Simulation summary

Compound & System & Theory & Remark & Result \\
\hline
amorphous phase of InGaZnO$_4$ (270 K/ps quench) & O atom (bonded to 2 In and 1 Ga at 1.82 to 2.20 Å), quenched, defect-free, sample ID 4 & r2SCAN meta-GGA & such values missed their lab check; a learned potential made the glass; the sign means little, as η is near 1 & ¹⁷O quadrupole coupling C_Q (eQV_zz/h) 5.02 MHz; asymmetry η$_Q$ of the quadrupole coupling tensor 0.92 \\
amorphous In-Zn oxide (In:Zn = 1:2) & O atom (bonded to 1 In and 3 Zn at 1.93 to 2.14 Å), defect-free, quenched sample 2 & r2SCAN with semicore states & such values missed their lab check; a learned potential made the glass & ¹⁷O quadrupole coupling C_Q (eQV_zz/h) 3.02 MHz \\
amorphous In-Ga-Zn oxide (In:Ga:Zn = 1:1:2) & O atom (bonded to 1 In, 1 Ga and 1 Zn; 2.81 Å from the defect) at interstitial H (charge +1; as a hydroxyl; nearest metals Zn at 2.5 Å, Zn at 2.6 Å, In at 2.8 Å, Zn at 2.8 Å and Zn at 2.9 Å) & HSE06 on r2SCAN geometries & such values missed their lab check; a learned potential made the glass & ¹⁷O quadrupole coupling C_Q (eQV_zz/h) 6.38 MHz \\
amorphous InGaZnO_x (In/Ga/Zn molar ratio 2/3/1) & O atom (bonded to 2 In, 1 Ga and 1 Zn at 1.98 to 2.27 Å), quenched, defect-free, sample ID 2 & r2SCAN with semicore states & such values missed their lab check; a learned potential made the glass & ¹⁷O quadrupole coupling C_Q (eQV_zz/h) 2.12 MHz \\